Calculated properties

PBEsol+D3 run on ordered Ga1.5Al0.5O3 in Cm, ε = +1.6% along [010], all other strain components zero finished: electron effective mass = 0.25 m_e
GLLB-SC run on BiSbGa2Te6, nanosheet finished: electron effective mass = 0.23 m_e
DFT-PBEsol run on Zr2SnBaO6 in Pmm2 finished: electron effective mass = 0.79 m_e
DFT-PBEsol run on tetragonal perovskite TaSrNO2, (001) biaxial strain, ε = -1.2% (remark: doubtful) finished: electron effective mass = 0.45 m_e